Relaxed structures from a DFT study of the reaction O-H* + Ta(NtBu)(NEt2)3 → O-Ta(NtBu)(NEt2)2* + HNEt2 (first ligand exchange) on amorphous Ta2O5 with 4.7 OH per nm²

They can include metastable forms and reference structures, such as a clean host or a free molecule. Learned potentials proposed many of the starting structures, and made any amorphous part.

A slab (C12H40N3O66Ta25), relaxed in r2SCAN+rVV10 with the first 49 atoms held:
146
Lattice="11.1278 0 0 -0.443 11.4116 0 0 0 32.5" pbc="T T F"
H 3.724 9.519 6
H 2.882 7.387 6.176
O 2.842 9.295 6.318
O 2.924 6.495 6.567
H 0.595 9.244 6.573
H 1.855 0.684 7.546
O 0.745 9.534 7.479
H 6.773 5.905 7.679
O 9.882 7.999 7.74
O 7.698 6.181 7.752
O 4.599 10.292 7.785
O 2.536 0.328 8.125
O 4.841 5.154 8.054
Ta 2.679 9.712 8.248
Ta 3.183 6.081 8.387
O 7.596 0.341 8.471
O 9.711 10.951 8.577
H 5.228 4.593 8.747
O 1.61 5.16 8.701
O 10.525 2.332 8.774
O 10.202 5.142 8.752
Ta 9.133 6.652 8.841
O 3.209 7.957 8.753
Ta 5.841 0.005 9.033
O 1.934 2.641 8.963
Ta 10.502 9.309 9.037
O 4.866 1.625 9.154
Ta 9.224 1.087 9.33
Ta 0.372 3.85 9.551
O 7.918 2.576 9.663
O 1.227 9.526 9.707
Ta 3.028 1.444 9.814
O 8.508 8.423 9.819
O 3.427 10.754 9.916
O -0.254 7.551 10.129
O 3.652 5.793 10.381
O 8.093 5.995 10.474
O 5.946 4.169 10.618
O 5.814 10.594 10.649
Ta 7.89 4.029 10.814
O 9.86 3.814 10.904
O 9.649 0.663 11.041
O 5.704 8.032 10.97
O 10.435 9.963 11.014
O 1.763 1.004 11.234
O 3.557 2.826 11.165
O 1.224 3.877 11.188
Ta 7.494 7.897 11.373
O 2.809 8.551 11.393
Ta 4.333 4.611 11.544
Ta 0.826 8.458 11.521
Ta 4.386 9.517 11.632
Ta 0.229 0.003 12.221
O 1.207 6.708 12.294
O 7.728 9.403 12.466
O 3.739 11.219 12.51
O -0.052 2.035 12.558
O 8.009 3.516 12.59
Ta 1.95 2.708 12.716
O 10.258 8.099 12.75
O 1.003 9.995 12.716
O 2.933 4.592 12.946
O 5.382 5.521 12.874
Ta 10.042 3.597 12.988
O 9.96 5.438 12.994
O 7.715 6.831 13.005
O 4.839 9.035 13.342
O 3.538 2.28 13.713
O 9.702 11.106 13.699
O 1.6 0.868 13.758
O 0.804 3.931 13.839
Ta 1.743 5.889 13.892
Ta 3.443 0.345 14.089
Ta 9.673 7.016 14.097
O 3 7.242 14.102
Ta 8.202 10.146 14.17
O 6.703 11.282 14.243
Ta 6.487 5.964 14.317
O 9.41 3.183 14.763
O 0.195 6.631 14.902
O 8.665 8.474 14.974
O 2.864 10.068 15.034
O 8.329 5.684 15.171
O 5.625 7.246 15.24
Ta 3.954 8.502 15.188
O 6.266 4.303 15.259
O 4.818 0.776 15.451
O 2.543 5.267 15.729
Ta 8 3.777 15.865
H 2.423 4.318 15.861
Ta 6.512 0.326 16.056
O 7.351 2.032 16.194
O 5.389 9.705 16.155
O 7.997 10.742 16.178
H 2.831 2.463 16.343
H 1.067 2.781 16.338
H 0.769 9.01 16.376
H 5.997 9.129 16.636
O 3.313 7.716 16.699
H 1.694 1.235 16.913
C 1.89 2.313 16.887
H 8.406 10.294 16.923
H 10.337 8.77 17.17
C 0.228 9.139 17.315
H 0.175 10.21 17.535
O 8.465 4.204 17.644
H 6.253 7.351 17.562
Ta 2.636 5.993 17.766
O 6.368 0.199 17.97
H 10.793 5.347 18.003
H 10.004 6.898 18.14
N 2.26 4.296 18.249
C 2.011 2.883 18.311
N 0.972 6.946 18.256
H 8.395 3.616 18.401
C 0.931 8.396 18.449
H 4.103 2.324 18.497
C 10.826 6.292 18.543
H 1.952 8.774 18.537
H 5.495 10.921 18.479
H 10.999 3.124 18.56
C 6.268 7.624 18.62
H 4.271 8.416 18.674
H 6.749 8.603 18.744
C 3.162 2.163 19.028
N 4.161 6.354 19.03
H 2.974 1.086 19.07
H 0.485 1.55 19.11
C 0.7 2.622 19.065
H 6.901 6.893 19.127
C 4.845 7.637 19.181
H 0.435 8.623 19.403
H 4.59 4.396 19.635
H 3.267 2.535 20.049
C 10.599 6.038 20.028
H 0.766 3.007 20.084
C 4.601 5.4 20.055
H 9.632 5.555 20.193
H 4.879 7.91 20.246
H 5.641 5.617 20.331
H 0.256 5.387 20.415
H 10.61 6.966 20.603
H 2.711 5.136 21.048
C 3.729 5.438 21.304
H 3.689 6.443 21.729
H 4.112 4.76 22.072

A slab (C12H40N3O66Ta25), relaxed in r2SCAN+rVV10 with the first 49 atoms held:
146
Lattice="11.1278 0 0 -0.443 11.4116 0 0 0 32.5" pbc="T T F"
H 3.724 9.519 6
H 2.882 7.387 6.176
O 2.842 9.295 6.318
O 2.924 6.495 6.567
H 0.595 9.244 6.573
H 1.854 0.684 7.546
O 0.745 9.534 7.479
H 6.773 5.905 7.679
O 9.882 7.999 7.74
O 7.698 6.181 7.752
O 4.599 10.291 7.785
O 2.536 0.328 8.125
O 4.84 5.154 8.054
Ta 2.679 9.712 8.248
Ta 3.183 6.081 8.387
O 7.596 0.341 8.471
O 9.711 10.951 8.577
H 5.228 4.593 8.747
O 1.61 5.16 8.701
O 10.525 2.332 8.774
O 10.202 5.142 8.752
Ta 9.133 6.652 8.841
O 3.209 7.957 8.753
Ta 5.841 0.005 9.033
O 1.934 2.64 8.963
Ta 10.502 9.309 9.037
O 4.866 1.625 9.154
Ta 9.224 1.087 9.33
Ta 0.371 3.85 9.551
O 7.918 2.576 9.663
O 1.227 9.525 9.707
Ta 3.028 1.444 9.814
O 8.508 8.423 9.819
O 3.427 10.754 9.916
O -0.254 7.551 10.129
O 3.652 5.793 10.381
O 8.093 5.995 10.474
O 5.946 4.169 10.618
O 5.814 10.594 10.649
Ta 7.89 4.029 10.814
O 9.86 3.814 10.904
O 9.649 0.663 11.041
O 5.704 8.032 10.97
O 10.435 9.963 11.014
O 1.763 1.004 11.234
O 3.557 2.826 11.165
O 1.224 3.877 11.188
Ta 7.494 7.897 11.373
O 2.809 8.551 11.393
Ta 0.818 8.418 11.545
Ta 4.327 4.612 11.551
Ta 4.375 9.522 11.608
Ta -0.204 11.401 12.216
O 1.234 6.727 12.372
O 7.723 9.409 12.459
O 3.762 11.221 12.514
O -0.052 2.029 12.558
O 8.001 3.513 12.587
Ta 1.94 2.719 12.711
O 1.003 9.981 12.715
O 10.248 8.096 12.753
O 2.92 4.605 12.947
O 5.378 5.506 12.893
Ta 10.034 3.59 12.982
O 9.953 5.437 12.992
O 7.707 6.836 13.002
O 4.827 9.027 13.343
O 1.623 0.871 13.743
O 3.546 2.308 13.72
O 9.712 11.109 13.699
O 0.778 3.93 13.811
Ta 1.736 5.844 14.011
Ta 3.47 0.388 14.084
Ta 9.666 7.004 14.098
O 2.979 7.268 14.192
Ta 8.206 10.154 14.159
O 6.708 11.29 14.24
Ta 6.484 5.972 14.331
O 9.403 3.19 14.758
O 0.173 6.61 14.954
O 8.66 8.479 14.96
O 2.876 10.101 15.038
Ta 3.974 8.561 15.127
O 8.331 5.699 15.15
O 5.636 7.271 15.245
O 6.262 4.347 15.33
O 4.828 0.797 15.464
H 3.194 4.484 15.729
O 2.507 5.158 15.699
Ta 8.02 3.79 15.887
Ta 6.532 0.347 16.059
O 5.409 9.705 16.142
O 7.353 2.035 16.204
H 1.22 2.845 16.172
O 8.009 10.745 16.171
H 1.824 1.197 16.481
H 0.087 1.527 16.511
H 6.073 9.097 16.486
C 1.068 1.939 16.761
H 3.08 6.864 16.753
O 3.381 7.788 16.776
H 8.399 10.272 16.911
O 8.543 4.227 17.6
H 8.728 7.521 17.557
H 10.183 8.519 17.595
H 1.331 5.802 17.815
O 6.37 0.169 17.97
H 2.699 3.764 18.022
H 0.95 7.494 18.043
H 3.354 2.129 18.247
C 9.372 8.118 18.207
C 1.182 2.239 18.257
H 5.5 10.839 18.403
C 0.963 6.521 18.548
C 2.568 2.822 18.558
N 0.176 3.193 18.64
H 8.791 8.958 18.607
H 1.712 0.192 18.756
H 11.104 0.546 18.87
N 10.723 6.144 18.918
Ta 9.972 4.314 18.962
C 0.976 0.945 19.053
H 2.893 6.901 19.435
C 9.909 7.273 19.361
H 2.676 3.016 19.627
C 1.9 6.571 19.747
H 9.058 6.903 19.945
H 10.488 7.904 20.048
H 1.085 1.131 20.124
H 1.981 5.58 20.197
H 7.754 5.208 20.258
H 8.523 1.138 20.419
H 1.54 7.265 20.511
N 9.208 3.772 20.697
C 8.051 4.567 21.104
H 10.542 2.324 21.31
H 7.184 3.916 21.27
C 8.568 1.486 21.452
C 9.539 2.656 21.575
H 7.556 1.758 21.758
H 8.892 0.659 22.086
H 9.16 6.087 22.173
C 8.294 5.441 22.329
H 7.422 6.066 22.532
H 9.582 2.995 22.618
H 8.482 4.836 23.216
